At the DD-RSH-CAM level, interstitial H in zinc-blende InP (space group F-43m) shows a shortest H–P separation, defect charge +1 of 1.43 Å and a shortest H–In separation, defect charge -1 of 2.10 Å.
According to HSE06 hybrid DFT, near-interfacial H_i defect in an a-SiO2/a-InGaZnO4 stack (1.9 Å from interface 2 in a-InGaZnO4, bonded to 1 O for q = +1 and to 1 Zn for q = -1) (remark: one site in one model; a metastable level; the glass itself may hold the carrier; the H stays a proton, with its electrons on the stack's own atoms; this method missed its lab check) has a (0/-1) charge transition level above the VBM of amorphous InGaZnO4 of 2.62 eV, a thermodynamic transition level (0/-1), energy below the conduction band minimum of amorphous InGaZnO4 of 0.00 eV, a (0/-1) charge transition level above the VBM of amorphous SiO2 of 3.79 eV and a thermodynamic transition level (0/-1), energy below the conduction band minimum of amorphous SiO2 of 3.69 eV.